Computed values

amorphous InGaZnO4 of low density (5.53 g/cm³), Zn atom (bonded to 4 O; 2.36 Å from the defect) at interstitial H (charge -1; as a hydroxyl; nearest metals Zn at 2.4 Å, Zn at 2.4 Å, Ga at 2.5 Å, In at 2.9 Å and Ga at 2.9 Å) by r²SCAN (remark: not checked against measurements; a learned potential made the glass; metals trap two of the electrons, and in HSE06 such forms are almost never as stable as charge +1; includes a lasting rearrangement of the glass; without the cell's charged background, about 0.2 eV higher per unit of positive charge; with the core hole its sign may differ) => ΔEB(Zn 1s, initial state) with respect to the pristine-film Zn average -0.10 eV, initial-state Zn 1s core-level binding energy shift relative to the same atom in the defect-free structure -0.05 eV